Simulation summary

According to DFT-r2SCAN, cubic Rh2Cm2O7 (Fd-3m) has a mean Bader charge (Rh) of 1.63 e, a mean Bader charge (Cm) of 2.16 e and a mean Bader charge (O) of -1.08 e.

At the r²SCAN shifted to the HSE06 gap level, SrFe2OS2 (Pmmn) shows a calculated onset above band gap of 0.02 eV, an onset of direct absorption at 10 per μm of 2.53 eV, a direct absorption at 589 nm of 0.00 per μm and an efficiency of an ideal solar cell 0.5 μm thick by direct absorption of 12.0 %.

At the DFT-r2SCAN level, WMo (Cm) shows a states at the Fermi level of 0.44 per eV per atom.

At the DFT-r2SCAN level, rhombohedral Ac6UO12 (R-3) shows a field gradient Vzz (Ac) of -37.4 ×10²¹ V/m², a field gradient's asymmetry (Ac) of 0.69, a field gradient Vzz (U) of 54.5 ×10²¹ V/m² and a field gradient's asymmetry (U) of 0.00.

According to r²SCAN+U, Bi2MgNiO6 (P21/c) has a largest spin moment within a sphere of 1.67 μB, a mean spin splitting in the top 1 eV of filled states of 0.035 eV, a mean spin splitting in the bottom 1 eV of empty states of 0.043 eV, a largest spin polarisation of a current of 30 % and a best other order less best altermagnet of 20 meV per magnetic atom.

At the DFT-r2SCAN level, RbGa3 (I-4m2) shows an elastic constant (C11) of 89.1 GPa, an elastic constant (C12) of 6.1 GPa, an elastic constant (C13) of 14.5 GPa, an elastic constant (C33) of 91.7 GPa, an elastic constant (C44) of 29.5 GPa and an elastic constant (C66) of 14.7 GPa.

At the DFT-r2SCAN level, tetragonal CeCuAs2 (P4/nmm) shows a net moment of 0.19 μB per atom.

According to DFT-r2SCAN, orthorhombic Ba2Pd3 (Cmce) (remark: metallic, and in good metals electrons carry most of the heat) has a bulk over shear modulus of 3.17, a longitudinal sound speed of 3.23 km/s, a transverse sound speed of 1.52 km/s, a mean sound speed of 1.71 km/s, a Debye temperature of 173 K and a minimum lattice thermal conductivity of 0.40 W/(m K).

According to r²SCAN+rVV10, Rb4K5As3 (C2/m) has an energy of formation of -0.36 eV per atom.

At the DFT-r2SCAN level, antiperovskite Fe3NiN shows a permittivity at 633 nm (ε1) of 3.1 and a permittivity at 633 nm (ε2) of 16.

At the r²SCAN+U level, monoclinic CsCaTiF6 (C2/m) shows an electron mass (at 2° from c) of 37 m_e.

At the DFT-r2SCAN level, tetragonal Ir2TaAl (I4/mmm) shows a bulk modulus of 275 GPa.

At the r²SCAN+rVV10 level, La10Os2Br15 (P-1) shows a mean Bader basin volume (La) of 23.8 Å³, a mean Bader basin volume (Os) of 36.6 Å³ and a mean Bader basin volume (Br) of 41.5 Å³.

At the DFT-r2SCAN level, tetragonal Li2BaSnS4 (I-42m) shows a distance to the next valence band of 0.32 eV.

At the DFT-r2SCAN level, cubic YTiAl4 (F-43m) shows a calculated band gap of 0.00 eV.

According to DFT-r2SCAN, Ti6Zn5Sn (Cmmm) has a mean Bader charge (Ti) of 0.99 e, a mean Bader charge (Zn) of -0.95 e and a mean Bader charge (Sn) of -1.17 e.